Computed values

Formula, Case, Theory, Remark, Hirshfeld spin population on the lone H on the central Mo, Hirshfeld spin population on the carbonyl ligand
gaseous MoCpH(CO)⁻, "doublet, anion of: carbonyl(cyclopentadienyl)hydridomolybdenum", ωB97X-D3(BJ), a ground state's spin is unsure, 0.00, -0.03